fcc Ir Σ27 (1 $\bar{4}$ 1)/($\bar{1}$1 $\bar{4}$ 5) asymmetric grain boundary (θ = 35.4°) with interstitial C, MLIP stability rank 105/148 (rank 1 most stable), solute coverage 1.06 atoms/nm² by RPBE (remark: not checked against measurements) → segregation energy from its most stable site in bulk Ir (negative if bound) -0.50 eV